First-principles data

Ge(111), with one Cl on each top Ge atom, surface Ge atom (bonded to Cl and 3 Ge; 2.2 Å below the surface's top heavy atom; one of 9 alike)
functional: PBEsol ΔSCF on r²SCAN+rVV10 geometries
remark: a 3p hole stands in for the 3d one
EB(Ge 3d5/2) (E_vac = 0, calibrated to one experimental line): 35.81 eV
binding energy offset of the germanium 3d5/2 photoemission peak from the substrate's own peak: 0.41 eV